unsaturated bond on a C atom bonded to three Si atoms, close to the interface of SiO₂ on 4H-SiC(112̄0), 0.8 Å into the 4H-SiC from interface 2, total charge 0, reaction: C• + H2 → C-H + H
functional: r²SCAN+rVV10
remark: one path at one site in one model; the same calculation in HSE06 missed its lab check
energy of the initial state relative to the neutral dangling bond alone and H2 in the gas: -0.05 eV
energy of the transition state relative to the neutral dangling bond alone and H2 in the gas: 0.83 eV
energy of the final state relative to the neutral dangling bond alone and H2 in the gas: 0.24 eV
reaction energy from separated reactants to separated products: 0.37 eV

threefold-coordinated Si atom bonded to two Si and one O near the interface in HfO₂ on Si(001) with a nitrided SiO₂ interlayer, 0.4 Å into the Si from interface 1, the upper (001) face of Si against SiO2, total charge 0, reaction: Si• + H2 → Si-H + H
functional: r²SCAN+rVV10
remark: one path at one site in one model; the released atom ends up bonded, not free; the same calculation in HSE06 missed its lab check
energy of the initial state relative to the neutral dangling bond alone and H2 in the gas: -0.04 eV
energy of the transition state relative to the neutral dangling bond alone and H2 in the gas: 0.79 eV
reaction energy from separated reactants to separated products: 1.00 eV